| Compound | Space group | Functional | Result |
|---|---|---|---|
| CaCd2BeO4 | I-42m | r²SCAN | atomic volume 13 A^3/atom |
| cinnabar-type mercury selenide | P3₂21, #154 | r²SCAN, static, by perturbation theory | static SHG d_max (parallel polarizations) 32.49 pm/V; powder-averaged static SHG coefficient 22.42 pm/V |
| ordered SnSe₀.₇₅S₀.₂₅ | Pm, #6 | r²SCAN+rVV10 | atomic volume 27 A^3/atom |
| Mg₂InN | P6₃/mmc, #194 | r²SCAN, from the Fermi surface | average unscreened plasma frequency 4.88 eV |
| BeZnSn₂As₄ (100) | I4̄, #82 | r²SCAN+rVV10 | surface energy 1.0 J/m2 |
| Nb₃Co₂Si | Fd3̄m, #227 | r²SCAN | bulk modulus K 202 GPa |
| In₄SbSe₃ | I4/mmm, #139 | r²SCAN+rVV10 | rigidity modulus 27 GPa; Young's modulus 70 GPa |
| Rh₄ZnSi₂ | C2/m, #12 | linear response in r²SCAN | electron-phonon coupling constant 0.22 |